{"compound": "ZrMgSb", "system": "(100)-cut slab, ca. 11 Å thick, in the ordered crystal's own setting, outermost Mg sites occupied by In", "method": "HSE", "E_vac − EF [eV]": 3.99}
{"compound": "Al2FeMn", "system": "(110)-cut slab, t ≈ 8 Å, outermost Fe atoms replaced with Ru", "method": "HSE", "remark": "doubtful", "E_vac − EF [eV]": 4.57}
{"compound": "USi (uranium monosilicide)", "space_group": "Pnma, orthorhombic", "system": "(010) face, film thickness 3.5 Å", "method": "PBEsol+SOC", "E_vac − EF [eV]": 4.51}
{"compound": "AlGa2Mg3", "system": "(010)-cut slab, t_film ≈ 7 Å, surface ∥ parent {001}_tet, Cd replacing the outermost Mg", "method": "HSE", "remark": "doubtful", "E_vac − EF [eV]": 4.12}
{"compound": "Hf5Zr2N2", "space_group": "C2/m", "system": "(010) surface, 4.4 Å film", "method": "r²SCAN", "E_vac − EF [eV]": 3.42}
{"compound": "(101) RuMoV surface", "space_group": "P4/nmm, tetragonal", "system": "film thickness 11.5 Å", "method": "rev-vdW-DF2", "E_vac − EF [eV]": 4.25}
{"compound": "(100) Cu2Ag7 surface", "space_group": "P-1, triclinic", "system": "film thickness 14.4 Å", "method": "HISS", "remark": "doubtful: a label or description may not fit the structure that was computed", "E_vac − EF [eV]": 4.02}
{"compound": "(11-20) RhNb4 surface", "space_group": "R-3m, rhombohedral", "system": "film thickness 9.1 Å", "method": "HSE", "E_vac − EF [eV]": 4.40}
{"compound": "ordered Ge0.4Si0.6C", "space_group": "Imm2, orthorhombic", "system": "atomically thin sheet, 2-layer", "method": "rVV10", "remark": "doubtful", "E_vac − EF [eV]": 4.35}
{"compound": "LaRhSn3", "space_group": "I4mm", "system": "(100) surface, 9.5 Å film", "method": "r²SCAN", "E_vac − EF [eV]": 4.16}
{"compound": "(100) GaCu2Pt5 surface", "space_group": "Pbam, orthorhombic", "system": "film thickness 10.7 Å", "method": "BEEF-vdW", "E_vac − EF [eV]": 5.13}
{"compound": "In3Hf5", "system": "(110)-cut slab, thickness ≈ 11 Å, indexed as {100} in the underlying cubic cell", "method": "WC", "E_vac − EF [eV]": 3.68}
{"compound": "CoAu2CuSn4", "space_group": "P3m1", "system": "(11-20) surface, 8.2 Å film", "method": "GGA-PBEsol", "E_vac − EF [eV]": 4.53}
{"compound": "ReWS4", "space_group": "Pmmn, orthorhombic", "system": "atomically thin sheet, 2-layer", "method": "rVV10", "E_vac − EF [eV]": 4.51}
{"compound": "MoPt2Ag", "space_group": "P4/mmm", "system": "(110) surface, 3.9 Å film", "method": "GGA-PBEsol", "E_vac − EF [eV]": 5.07}
{"compound": "(11-20) VMgN2 surface", "space_group": "R-3m, rhombohedral", "system": "film thickness 7.2 Å", "method": "r²SCAN", "E_vac − EF [eV]": 3.70}
{"compound": "(11-20) AlCuRu4Mo2 surface", "space_group": "R-3m, rhombohedral", "system": "film thickness 8.5 Å", "method": "r2SCAN+D3(BJ)+SOC", "E_vac − EF [eV]": 4.82}
{"compound": "(100) IrMgGe surface", "space_group": "P4/nmm, tetragonal", "system": "film thickness 12.2 Å", "method": "HSE12", "remark": "doubtful: the k-mesh, or the interpolation on it, may be too coarse", "E_vac − EF [eV]": 4.40}
{"compound": "(100) Al3IrLa surface", "space_group": "I4mm, tetragonal", "system": "film thickness 6.4 Å", "method": "BLYP", "E_vac − EF [eV]": 3.43}
{"compound": "(110) Pt2TaMg surface", "space_group": "P4/mmm, tetragonal", "system": "film thickness 6.1 Å", "method": "r²SCAN", "E_vac − EF [eV]": 4.39}
{"compound": "Mo2Zn", "space_group": "P-3m1", "system": "(10-10) surface, 19.1 Å film", "method": "r2SCAN+D3(BJ)", "E_vac − EF [eV]": 3.91}
{"compound": "TiAuAl", "system": "(11-20) film, about 11 Å thick, with In for the outermost Al", "method": "v2-sregTM", "E_vac − EF [eV]": 4.53}
{"compound": "TaCo2NiSi5", "system": "(11-20) film, about 8 Å thick (on the ordered crystal's own axes), with Pt for the outermost Co", "method": "r²SCAN", "E_vac − EF [eV]": 4.70}
{"compound": "(10-10) Al3FeLa3Si2 surface", "space_group": "P-62m, hexagonal", "system": "film thickness 12.2 Å", "method": "LDA", "E_vac − EF [eV]": 3.12}
{"compound": "(11-20) SnZnYb surface", "space_group": "P6_3mc, hexagonal", "system": "film thickness 9.2 Å", "method": "r2SCAN+rVV10", "E_vac − EF [eV]": 3.81}
{"compound": "AgCu2Al4", "space_group": "I4mm", "system": "(100) surface, 4.1 Å film", "method": "HSEsol", "remark": "doubtful: the cell's symmetry or starting geometry may have kept it from a lower structure", "E_vac − EF [eV]": 4.24}
{"compound": "SiP2 (silicon diphosphide)", "system": "Se at the P position (site 2 of 4) in a sheet, 1/32 substitution", "method": "PBEsol+D3", "remark": "doubtful", "E_vac − EF [eV]": 4.34}
{"compound": "TaGe2", "space_group": "P6222", "system": "(11-20) surface, 4.1 Å film", "method": "vdW-DF3-opt1", "E_vac − EF [eV]": 4.68}
{"compound": "Ag3Ga2", "system": "(0001) film, about 11 Å thick, with Sn for the outermost Ga", "method": "HSE", "remark": "doubtful: the cells may differ in a second way, such as a distortion that only some of them made, so their differences needn't come from the stated change", "E_vac − EF [eV]": 4.29}
{"compound": "(11-20) Zn2AgAu2Sr surface", "space_group": "P-3m1, trigonal", "system": "film thickness 6.7 Å", "method": "r²SCAN", "E_vac − EF [eV]": 3.68}
{"compound": "InSbSe2", "space_group": "R-3m", "system": "(11-20) surface, 18.7 Å film", "method": "r2SCAN+rVV10+SOC", "remark": "doubtful", "E_vac − EF [eV]": 4.15}
{"compound": "(0001) Au3V surface", "space_group": "P6_3/mmc, hexagonal", "system": "film thickness 4.6 Å", "method": "MS-PBEl", "remark": "not the ground state", "E_vac − EF [eV]": 4.74}